With r²SCAN+D3(BJ), we obtain for trigonal ZnAt$_{2}$ (P$\bar{3}$m1) an energy of formation of -0.63 eV per atom. With LAK, we obtain for orthorhombic HfZr$_{2}$TiO$_{8}$ (Imm2) (remark: doubtful: it includes the strain energy of another functional's geometry) an energy of formation of -3.70 eV per atom.